Crystal  Symmetry  Case  Method  Remark  Formation enthalpy [eV/atom]
HfZrMo4  F-43m  -  PET-OMat-S (machine-learned potential)  -  -0.1
PbMg2I6  R3m  -  MACE-MPA-0+D3(BJ) (machine-learned potential)  -  -1.2
Ba2CaPb3O9  P-3m1  -  r²SCAN  -  -1.8
GaAlSb2  R3m  -  PBE+D3(BJ)  -  -0.1
Ru2Ni3Sn2  Pnma  -  PBE  -  0.1
ScPO4  I-4  -  PBE+D3(BJ)-ATM  -  -2.8
AuCu2Sn  P-6m2  -  r²SCAN  doubtful: it includes the strain energy of another functional's geometry  0.1
Ti7Nb2  P-6m2  -  PET-MAD-S 1.6 (machine-learned potential)  -  0.0
Cs2FBr  P4/mbm  -  SevenNet-0 (machine-learned potential)  -  -2.2
MoSSe  P-6m2  -  LDA  -  -0.9
ZrSnTe4  P-4m2  -  LDA  doubtful: it includes the strain energy of another functional's geometry  -0.3
SnGeSi2O8  Pmmm  -  PBEsol  -  -2.2
NaAg3I4  P-43m  -  PBEsol  -  -0.6
GeSc3SbSe7  P3m1  -  rVV10  -  -1.1
MnPd2Sb  Pm-3m  -  PBEsol  doubtful: it includes the strain energy of another functional's geometry  -0.2
Ga4Al3As7  Cm  Cm order with 48% unlike pairs  PBEsol  doubtful: it includes the strain energy of another functional's geometry  -0.4